DFT results

* hexagonal titanium diboride, (10-11) slab: DFT-r2SCAN WF 4.52 eV [experiment: TiB2 (P6/mmm): work function 4.1 eV (298 K)]
* corundum-type titanium(III) oxide [R-3c], (11-20) slab: DFT-PBEsol WF 3.82 eV [experiment: Ti2O3 (R-3c): work function 3.9 eV (single crystal, (10-12) face, UHV cleaved)]
* CsSc3Th2S6 [R-3m], (0001) slab: DFT-r2SCAN WF 1.91 eV
* pyrochlore gadolinium ruthenate, (110) slab: DFT-r2SCAN WF 4.20 eV
* Ni2GeSe [Pmma], (111) slab: r2SCAN+rVV10 WF 4.75 eV
* CsCl-type RhIn [Pm-3m], (110) slab: DFT-PBEsol WF 4.73 eV
* Co2NiPt3 [P2_1/m], (12-1) slab: DFT-r2SCAN WF 5.05 eV
* ZrZn2Al [P4/mmm], (111) surface: DFT-r2SCAN WF 3.92 eV
* SrNiIn4 [Cmcm], (010) slab, ISPIN = 1: DFT-r2SCAN WF 3.98 eV
* SrCuGa [P2_13], (201) slab: DFT-r2SCAN WF 3.22 eV
* NiZnAs [Pnma], (211) slab, ISPIN = 1: DFT-r2SCAN WF 4.68 eV
* Ti2VN3 [C2/m], (10-1) slab: DFT-r2SCAN WF 2.87 eV